At the r2SCAN on HSE06 geometries level, the ($\mathrm{Al_{Hf}}$–$\mathrm{Si_{Hf}}$) defect complex in o-HfO$_{2}$ (space group Pca2$_{1}$, #29) (charge 0, spin 1/2, about C1 symmetry, nucleus: O with 1 Si at 1.66 Å and 2 Hf at 2.19 to 2.34 Å, 2.57 Å from the atom with the most spin) (remark: a lower, rearranged state exists; the electron may be partly the host's own) shows a ¹⁷O quadrupole coupling constant of -4.20 MHz and an integrated spin magnetization in the atom's Voronoi volume of 0.073 electrons.
According to DD-PBE0 on HSE06 geometries, the ($\mathrm{N_{O}}$–$\mathrm{Si_{Al}}$) defect complex in θ-Al$_{2}$O$_{3}$ (charge +1, spin 1/2, on the Al site with 4 O at a mean 1.77 Å and the O site with 3 Al at a mean 1.79 Å, about C1 symmetry, nucleus: O with 1 Si at 1.64 Å and 2 Al at 1.97 to 1.98 Å, 2.69 Å from the atom with the most spin) (remark: the sign means little, as η is near 1) has a ¹⁷O quadrupole coupling constant of -3.95 MHz.
According to r2SCAN on HSE06 geometries, the ($\mathrm{Ti_{Zr}}$–$\mathrm{Vac_{O}}$) defect complex in baddeleyite (O$_{2}$Zr) (charge 0, spin 1, on the O site with 3 Zr at a mean 2.09 Å, about C1 symmetry, nucleus: O with 4 Zr at 2.13 to 2.31 Å, 6.09 Å from the atom with the most spin) has a ¹⁷O quadrupole coupling constant of -0.98 MHz and an integrated spin magnetization in the atom's Voronoi volume of 0.009 electrons.
At the r2SCAN on HSE06 geometries level, Ca on Ga's site next to Fe on Ga's site in β-Ga2O3 (space group C2/m) (charge -1, spin 5/2, on the Ga site with 6 O at a mean 2.00 Å and the Ga site with 6 O at a mean 2.00 Å, about C1 symmetry, nucleus: O with 3 Ga at 1.85 to 2.11 Å and 1 Fe at 2.08 Å, 2.08 Å from the atom with the most spin) shows a ¹⁷O quadrupole coupling constant of -2.78 MHz and an integrated spin magnetization in the atom's Voronoi volume of 0.089 electrons.